{"formula": "aqueous cleavage of the Si-N bond of Si(SiH3)(NH2)2-NHSiH3 (a cluster model of silicon-rich nitride) by acid hydrolysis with H3O⁺", "case": "3 further explicit waters, etchant at 1 mol/L, associative path", "xc": "PBE0-D3(BJ)/SMD//B3LYP-D4", "remark": "this method missed its lab check; in ωB97M-V/SMD it lies below a neighboring minimum, so is no barrier from that side", "relative Gibbs energy of TS2 (hydrogen transfer, 25 °C, separated reactants as zero) [kJ/mol]": -15.2, "Gibbs free energy of TS3 (H transfer) relative to the separated reactants at 25 °C [kJ/mol]": -6.0}
{"formula": "the aqueous cleavage of the Si-O bond of Si(OH)2F-OSi(OH)3 (a cluster model of SiO2) by HF2⁻", "case": "3 further explicit waters, etchant at 1 mol/L, associative path", "xc": "LC-ωPBE-D3(BJ)/SMD//B3LYP-D4", "remark": "this method missed its lab check; in ωB97M-V/SMD it lies below a neighboring minimum, so is no barrier from that side", "relative Gibbs energy of TS2 (hydrogen transfer, 25 °C, separated reactants as zero) [kJ/mol]": 23.5}
{"formula": "Si–N bond cleavage in Si(CH₂SiH₃)(OH)₂-NHSiH₃ (a cluster model of SiCN) by HF₂⁻ in aqueous solution", "case": "3 further explicit waters, etchant at 1 mol/L, associative path", "xc": "r²SCAN-D4/SMD//B3LYP-D4", "remark": "this method missed its lab check; in ωB97M-V/SMD it lies below a neighboring minimum, so is no barrier from that side", "ΔG_TS2 relative to the free reactants (Si-N breaking, T = 25 °C) [kJ/mol]": -3.3}
{"formula": "the aqueous cleavage of the Ge-H bond of Ge(SiH3)2(OH)-H (a cluster model of SiGe) by OH⁻", "case": "3 further explicit waters, etchant at 1 mol/L, associative path", "xc": "ωB97M-V/C-PCM//B3LYP-D4", "remark": "this method missed its lab check; no saddle was found, so a constrained structure stands in for it", "ΔG_TS2 relative to the free reactants (Ge-H breaking, T = 25 °C) [kJ/mol]": 90.2}
{"formula": "the aqueous cleavage of the Si-O bond of Si(OH)2-O in the ring Si(OH)2O(Si(OH)2O) (a cluster model of strained SiO2) by acid hydrolysis with H3O⁺", "case": "3 further explicit waters, etchant at 1 mol/L, associative path", "xc": "ωB97M-V/SMD//B3LYP-D4", "remark": "this method missed its lab check; the vibrations don't confirm a saddle; probably too high, as the hydronium must stay beside the bond", "free energy at 25 °C of the transition state TS2 for Si–O cleavage with 2-fold H transfer relative to the reactants at infinite separation [kJ/mol]": 44.8}
{"formula": "Ga–As bond cleavage in Ga(OH)₂(H₂O)-AsH₂ (a cluster model of GaAs) by OH⁻ in aqueous solution", "case": "no further explicit waters, etchant at 1 mol/L, hydrolysis", "xc": "LC-ωPBE-D3(BJ)/SMD//B3LYP-D4", "remark": "this method missed its lab check; in ωB97M-V/SMD it lies below a neighboring minimum, so is no barrier from that side; includes the metal's uptake of water; the metal may hold too few waters; with so few waters the separated reactants lie too high, so the etchant seems too reactive", "relative Gibbs energy of TS2 (hydrogen transfer, 25 °C, separated reactants as zero) [kJ/mol]": -21.2}
{"formula": "reaction in which water breaks the Si-H bond of aqueous SiH₂F-H", "case": "3 further explicit waters, in pure water, associative path", "xc": "r²SCAN-D4/SMD//B3LYP-D4", "remark": "this method missed its lab check; in ωB97M-V/SMD it lies below a neighboring minimum, so is no barrier from that side", "G_rel of the 2nd TS (2 H transfers, T = 25 °C, zero at isolated reactants) [kJ/mol]": 45.6}
{"formula": "aqueous cleavage of the Si-Si bond of Si(BH3⁻)(SiH3)(OH)-SiH3 (a cluster model of silicon with boron) by HF", "case": "3 further explicit waters, etchant at 1 mol/L, direct path with no adduct", "xc": "r²SCAN-D4/SMD//B3LYP-D4", "remark": "this method missed its lab check; in ωB97M-V/SMD it lies below a neighboring minimum, so is no barrier from that side", "G_rel of the 2nd TS (2 H transfers, T = 25 °C, zero at isolated reactants) [kJ/mol]": 49.1}
{"formula": "aqueous reaction SiH₃-OH + H₃PO₄ (Si-O bond cleavage)", "case": "3 further explicit waters, etchant at 1 mol/L, associative path", "xc": "ωB97M-V/SMD//B3LYP-D4", "remark": "this method missed its lab check; no saddle was found, so a constrained structure stands in for it", "ΔG_TS2 relative to the free reactants (Si-O breaking, T = 25 °C) [kJ/mol]": 32.3}
{"formula": "aqueous cleavage of the Si-O bond of Si(CH3)3-OSiH3 (a cluster model of a low-k organosilicate) by acetic acid", "case": "3 further explicit waters, etchant at 1 mol/L, associative path", "xc": "r²SCAN-D4/SMD//B3LYP-D4", "remark": "this method missed its lab check; in ωB97M-V/SMD it lies below a neighboring minimum, so is no barrier from that side", "G_rel of transition state 2 (H transfer and Si–O bond rupture, 25 °C, zero at the isolated reactants) [kJ/mol]": 103.4}
{"formula": "acidic Ga–As hydrolysis (cluster: Ga(OH)₂(H₂O)-AsH₂, model for: GaAs, etchant: aq. H₃O⁺)", "case": "2 further explicit waters, etchant at 1 mol/L, hydrolysis", "xc": "LC-ωPBE-D3(BJ)/SMD//B3LYP-D4", "remark": "this method missed its lab check; in ωB97M-V/SMD it lies below a neighboring minimum, so is no barrier from that side; includes the metal's uptake of water; the metal may hold too few waters", "ΔG_TS2 relative to the free reactants (Ga-As breaking, T = 25 °C) [kJ/mol]": -0.7}
{"formula": "aqueous oxidation of the Si-C bond of SiF3-CH3 (a cluster model of a low-k organosilicate) by HO2⁻", "case": "3 further explicit waters, etchant at 1 mol/L, multistep oxidation", "xc": "ωB97M-V/SMD//B3LYP-D4", "remark": "this method missed its lab check; probably too high, as this functional overestimates saddles with a long O-O bond", "Gibbs energy of the second transition state relative to the separated reactants (Si-O forms, C-O forms, Si-C breaks, O-O breaks and H transfer, 25 °C) [kJ/mol]": 93.5}
{"formula": "Ge-H cleavage reaction between the OH⁻ anion and SiGe in aqueous media (cluster model: GeH(SiH₃)(OH)-H)", "case": "3 further explicit waters, etchant at 1 mol/L, associative path", "xc": "r²SCAN-D4/SMD//B3LYP-D4", "remark": "this method missed its lab check; no saddle was found, so a constrained structure stands in for it", "ΔG_TS2 relative to the free reactants (Ge-H breaking, T = 25 °C) [kJ/mol]": 93.9}
{"formula": "Si–C bond cleavage in Si(CH₂SiH₃)(OH)₂-CH₂SiH₃ (SiC or SiCO cluster model) via acid hydrolysis with H₃O⁺ in water", "case": "3 further explicit waters, etchant at 1 mol/L, direct path with no adduct", "xc": "ωB97M-V/SMD//B3LYP-D4", "remark": "this method missed its lab check; no saddle was found, so a constrained structure stands in for it; probably too high, as the hydronium must stay beside the bond", "Gibbs energy of the second transition state relative to the separated reactants (Si-O forms and Si-C breaks, 25 °C) [kJ/mol]": 149.3}
{"formula": "aqueous-phase scission of the silicon–germanium bond in SiH(SiH₃)₂-GeH₃ (a molecular model for SiGe) by the F⁻ ion", "case": "3 further explicit waters, etchant at 1 mol/L, associative path", "xc": "r²SCAN-D4/SMD//B3LYP-D4", "remark": "this method missed its lab check; no saddle was found, so a constrained structure stands in for it", "ΔG_TS2 relative to the free reactants (Si-Ge breaking, T = 25 °C) [kJ/mol]": 100.6}
{"formula": "Si–H oxidation in Si(GeH₃)(SiH₃)₂–H (SiGe model cluster) by HO₂⁻(aq)", "case": "3 further explicit waters, etchant at 1 mol/L, multistep oxidation", "xc": "ωB97M-V/C-PCM//B3LYP-D4", "remark": "this method missed its lab check; probably too high, as this functional overestimates saddles with a long O-O bond", "relative free energy ΔG of transition state 2 (H–O formation with rupture of Si–H and O–O) at 25 °C with the separated reactants taken as zero [kJ/mol]": 87.0}
{"formula": "the aqueous cleavage of the Si-N bond of Si(NHSiH3)2F-NHSiH3 (a cluster model of silicon nitride) by HO2⁻ (keeping its O-O bond)", "case": "3 further explicit waters, etchant at 1 mol/L, associative path", "xc": "LC-ωPBE-D3(BJ)/SMD//B3LYP-D4", "remark": "this method missed its lab check; in ωB97M-V/SMD it lies below a neighboring minimum, so is no barrier from that side", "relative Gibbs energy of TS2 (hydrogen transfer, 25 °C, separated reactants as zero) [kJ/mol]": 19.7}
{"formula": "the aqueous cleavage of the B-O bond of B(OH)2-OSi(OH)3 (a cluster model of borosilicate glass) by water (helped by H2SO4)", "case": "3 further explicit waters, etchant at 1 mol/L, its parts already together, associative path", "xc": "PBE0-D3(BJ)/SMD//B3LYP-D4", "remark": "this method missed its lab check; in ωB97M-V/SMD it lies below a neighboring minimum, so is no barrier from that side", "G_rel of the 2nd TS (2 H transfers, T = 25 °C, zero at isolated reactants) [kJ/mol]": 39.8}
{"formula": "Ge–Ge bond scission in the Ge model cluster Ge(GeH₃)₂F–GeH₃ by F⁻(aq)", "case": "3 further explicit waters, etchant at 1 mol/L, associative path", "xc": "ωB97M-V/SMD//B3LYP-D4", "remark": "this method missed its lab check; the vibrations don't confirm a saddle", "Gibbs energy of the second transition state relative to the separated reactants (Ge-O forms and Ge-Ge breaks, 25 °C) [kJ/mol]": 116.1}
{"formula": "aqueous H₂O₂ oxidation of the Ge–H bond in the SiGe model cluster Ge(SiH₃)₂F–H", "case": "3 further explicit waters, etchant at 1 mol/L, multistep oxidation", "xc": "ωB97M-V/SMD//B3LYP-D4", "remark": "this method missed its lab check; probably too high, as this functional overestimates saddles with a long O-O bond", "Gibbs energy of the second transition state relative to the separated reactants (Ge-O forms, H-O forms, Ge-H breaks and O-O breaks, 25 °C) [kJ/mol]": 141.3}
{"formula": "Si etch reaction in which HF₂⁻(aq) accompanied by NH₄⁺(aq) cleaves the Si-Si bond of the model cluster Si(SiH₃)F₂-SiH₃", "case": "3 further explicit waters, etchant at 1 mol/L, its parts already together, associative path", "xc": "LC-ωPBE-D3(BJ)/SMD//B3LYP-D4", "remark": "this method missed its lab check; no saddle was found, so a constrained structure stands in for it", "Gibbs free energy ΔG at 25 °C of the second transition state, in which the Si–Si bond breaks, referenced to infinitely separated reactants [kJ/mol]": 81.9, "Gibbs free energy of TS3 (Si–F bond formation with H transfer) relative to the separated reactants at 25 °C [kJ/mol]": 85.4}
{"formula": "aqueous cleavage of the Si-Si bond of Si(SiH3)(CH3)(OH)-SiH3 (a cluster model of silicon with carbon) by water", "case": "3 further explicit waters, in pure water, direct path with no adduct", "xc": "PBE0-D3(BJ)/SMD//B3LYP-D4", "remark": "this method missed its lab check; in ωB97M-V/SMD it lies below a neighboring minimum, so is no barrier from that side", "G_rel of the 2nd TS (2 H transfers, T = 25 °C, zero at isolated reactants) [kJ/mol]": 72.9}
{"formula": "Ge-Ge bond oxidation by aqueous peracetic acid (Ge cluster model GeH(GeH₃)(OH)-GeH₃)", "case": "3 further explicit waters, etchant at 1 mol/L, multistep oxidation", "xc": "ωB97M-V/SMD//B3LYP-D4", "remark": "this method missed its lab check; in ωB97M-V/SMD it lies below a neighboring minimum, so is no barrier from that side", "G_rel of the 2nd TS (2 H transfers, T = 25 °C, zero at isolated reactants) [kJ/mol]": 78.0}
{"formula": "the aqueous oxidation of the Ge-Si bond of Ge(SiH3)F2-SiH3 (a cluster model of SiGe) by peracetic acid", "case": "3 further explicit waters, etchant at 1 mol/L, multistep oxidation", "xc": "ωB97M-V/SMD//B3LYP-D4", "remark": "this method missed its lab check; no saddle was found, so a constrained structure stands in for it", "ΔG_TS2 relative to the free reactants (Ge-Si breaking, T = 25 °C) [kJ/mol]": 52.7}